Computed values

La$_4$SnSe$_3$ in I4/mmm, tetragonal was studied in r2SCAN+rVV10, where its elastic stiffness C11 equals 163 GPa, its elastic stiffness C12 equals 17.2 GPa, its elastic stiffness C13 equals 17.4 GPa, its elastic stiffness C33 equals 169 GPa, its elastic stiffness C44 equals 21.7 GPa and its elastic stiffness C66 equals 22.8 GPa.
Ti$_5$NbC$_5$ in C2/m, monoclinic was studied in r²SCAN, where its elastic stiffness C46 equals 3.7 GPa.